DFT results

At the r²SCAN level, TlIn2N3O6 (C2) (remark: doubtful) shows an orientationally averaged effective hole mass (harmonic average) of 1.200 m₀. According to PBEsol, the Sr4BiTe2Br (100) surface (I4/mmm, no. 139) (thickness t = 13.2 Å) has an electron affinity (EA) of 2.72 eV. According to r²SCAN, the (110) surface of Mg2SeTe (I-42d) (13.1 Å film) has a VBM depth below vacuum of 6.20 eV. At the r²SCAN level, MnCoPd2Ni8 (I4mm, no. 107) shows a B0 of 196 GPa. According to LDA, CaPbGeO4 (Fdd2, no. 43) has a volume of 14.2 Å³/atom. At the HSE12s+SOC level, the HfPdGa2 (100) surface (Pnma, no. 62) (thickness t = 13.0 Å) (remark: doubtful: it includes the strain energy of another functional's geometry) shows a surface energy σ of 1.87 J m-2. At the HSE06 level, the YCo2AlC (100) surface (Cmcm, no. 63) (thickness t = 5.7 Å) shows a theoretical energy band gap of 0.00 eV. According to PBEsol+DMFT, the TiTaO4 (010) surface (P2/c, no. 13) (thickness t = 11.3 Å) has a largest long-lived d-shell local moment in the paramagnetic state of 0.935 Bohr magnetons and a largest equal-time local magnetic moment of any d shell of 1.327 Bohr magnetons. At the r2SCAN+rVV10 level, CoPt4Ni3Si8 (Pm) shows a mean density of states in a window of roughly ±0.4 eV centred on EF of 0.243 states/eV per atom. At the PBEsol level, the (010) surface of HgZn4S3Te2 (Cm) (4.1 Å film) shows a surface energy σ of 0.25 J m-2. Experiment gives Ag (Fm-3m) a mean surface energy of 1.14 J/m² (crystal-vapor). According to PET-MAD-S 1.6 (machine-learned potential), the (311) surface of Ag (Fm-3m) (9.8 Å film) has a surface energy σ of 1.10 J m-2. At the PBEsol level, the RuGa2 (001) surface (Fddd, no. 70) (thickness t = 10.8 Å) shows an electron work function of 4.46 eV. At the r²SCAN level, a neutral calcium vacancy in Sr2CaAg2 (P4/mbm, no. 127) (supercell of 30 atoms) shows an avg. 1NN radial relaxation around the defect (+ outward, − inward) of 0.201 Å and a largest atomic shift in the host crystal of 0.206 Å. According to PBEsol+DMFT, the (10-10) surface of LaScNiP2 (P63mc) (6.9 Å film) has a largest long-lived d-shell local moment in the paramagnetic state of 0.109 Bohr magnetons, a largest equal-time local magnetic moment of any d shell of 1.034 Bohr magnetons and a quasi-particle mass in units of the bare band mass of 1.129. At the LDA level, the Sc2HfCu (110) surface (P4/mmm, no. 123) (thickness t = 6.7 Å) shows an electron work function of 2.95 eV. At the vdW-DF-cx level, La2ScPd4Sb3 (P-4m2) shows a ΔHf of -0.94 eV per atom. As measured, undoped BP (F-43m) has a band gap of 2.1 eV (indirect). At the PBEsol level, a bismuth substitutional on phosphorus in c-BP (1/27 substitution) shows a theoretical largest energy gap near the Fermi level of 0.966 eV and a theoretical energy separation between the highest filled and lowest empty states of 0.966 eV. According to HSE06, the YPd2Si (100) surface (Pnma, no. 62) (thickness t = 7.3 Å) has a theoretical energy band gap of 0.00 eV. At the r²SCAN level, Pd4Ni4Pt (I4/mmm, no. 139) shows a B0 of 194 GPa. At the r²SCAN level, the Sc4Pd2AuGa (10-10) surface (R-3m, no. 166) (thickness t = 5.4 Å) shows a mean density of states in a window of roughly ±0.2 eV centred on EF of 0.730 states/eV per atom. At the vdW-DF3-opt2 level, a 2D form of CdSn7O8 (Pmm2, no. 25) (1-layer-thick film) (remark: doubtful) shows an electron affinity (EA) of 4.06 eV. According to mBEEF, a molybdenum substitutional on zirconium (14-fold site) in Zr3GeN (Cmcm, no. 63) (1/18 substitution) (remark: doubtful: it includes the strain energy of another functional's geometry) has an energy of substitution of 1.77 eV. At the EAM (force field) level, AgCu7 (P4/mmm, no. 123) shows a B0 of 142 GPa. At the r²SCAN level, Ti5AlPb2 (I4/mcm, no. 140) shows a unit cell dimension a of 10.66 Å, a c-axis lattice parameter of 5.214 Å, a density of 7.625 g cm⁻³, an average distance from each atom to its closest neighbor of 2.729 Å and a shortest interatomic distance of 2.607 Å.